DFT results

Sn2O3 [P21/c]
functional: r2SCAN+rVV10
magnetic moment: 0.0 μB per atom

trigonal Rb₂PtC₂ [P3̄m1, trigonal]
functional: r2SCAN+rVV10
magnetic moment: 0.0 μB per atom

cubic PBr₅ [F4̄3m, cubic]
functional: DFT (r2SCAN)
magnetic moment: 0.0 μB per atom

NiZnP2 [P-3m1]
functional: DFT (r2SCAN)
magnetic moment: 0.0 μB per atom

orthorhombic Ba₂CoAs₂ [Ibam, orthorhombic]
functional: DFT (r2SCAN)
magnetic moment: 0.0 μB per atom

triclinic CoMnSe₃ [P1, triclinic]
functional: r2SCAN+rVV10
magnetic moment: 0.2 μB per atom

tetragonal Cs₂TlCoICl₅ [I4/mmm, tetragonal]
functional: r2SCAN+rVV10
magnetic moment: 0.0 μB per atom

cubic Mn₄Si [Pm3̄m, cubic]
functional: DFT (r2SCAN)
magnetic moment: 1.2 μB per atom